Calculated properties

Compound  Symmetry  System  Theory  Remark  Transition level above valence band (0/-1) [eV]  Transition level below conduction band (0/-1) [eV]
C8H12Br2O4  P21/c  O vacancy, site 4e at 0.12 0.07 0.11  r²SCAN+rVV10 with HSE06 band edges  Its formation energy is below zero at every Fermi level, so either the crystal takes up this defect in bulk, or a competing phase that would limit it isn't listed  4.62  1.06